According to BEEF-vdW, TiMoSeTe3 (P-1) has a near-Fermi-level density of states (DOS, window half-width ≈ 0.4 eV) of 0.673 states/eV per atom.
According to BEEF-vdW, Nb2WCo4Ag (Pmmm) has a near-Fermi-level density of states (DOS, window half-width ≈ 0.4 eV) of 0.979 states/eV per atom.